First-principles data

compound & symmetry & method & result & lab value \\
\hline
CsO$_{2}$Sc & R3m, #160 & DFT (r2SCAN) & magnetic moment 0.00 μB per atom & - \\
AlBW & Cmcm, #63 & DFT (r2SCAN) & E$_{form}$ -0.33 eV atom⁻¹ & - \\
F$_{14}$H$_{20}$O$_{7}$Si$_{17}$ & P1, #1 & hybrid DFT (HSE06) & calculated smallest valence-to-conduction band separation at the same k-point 4.75 eV & - \\
BZr$_{2}$ & R$\bar{3}$m, #166 & DFT (r2SCAN) & average volume per atom 17.0 Å³ per atom & - \\
Li$_{4}$Si$_{3}$Zn$_{5}$ & P$\bar{6}$m2, #187 & r²SCAN+rVV10, for the best-conducting or the mean polarisation & lowest plasmon energy for the electric field along the most conductive direction or averaged over directions 13.99 eV & - \\
Ca$_{2}$Pd & Fm$\bar{3}$m, #225 & DFT (PBE) & average volume per atom 29.6 Å³ per atom & - \\
defect chalcopyrite CdIn2Te4 & I-4 & DFT (r2SCAN) & calculated smallest valence-to-conduction band separation at the same k-point 1.35 eV & smallest direct gap 1.25 eV \\
baddeleyite-type NNbO & - & DFT (r2SCAN) & pressure derivative of the average refractive index (dn/dP) 0.65 10⁻³ per GPa; maximum stress-optic constant C 11.72 per TPa; maximum acousto-optical figure of merit n⁶p²/(ρv³) for longitudinal sound waves 4.97 10⁻¹⁵ s³/kg; Brillouin figure (n⁷p²/ρv)_max 925 10⁻⁹ m² s/kg & - \\
AlLa$_{2}$Si & Amm2, #38 & DFT (PBEsol) & average volume per atom 26.3 Å³ per atom & - \\
H$_{6}$K$_{2}$Na$_{2}$Pt & R$\bar{3}$m, #166 & DFT (r2SCAN) & maximum zone-center phonon frequency without the nonanalytic correction 2063 cm^-1; minimum optical vibrational frequency 80 cm^-1; frequency of H vibrating in phase with its periodic images 1263 cm^-1 & - \\
ordered ZnGe$_{0.5}$Si$_{0.5}$As$_{2}$ & C2, #5 & r²SCAN+rVV10 & average volume per atom 21.7 Å³ per atom & - \\
CrI$_{3}$Rb & C2/c, #15 & hybrid DFT (HSE06) & calculated smallest valence-to-conduction band separation at the same k-point 2.35 eV & - \\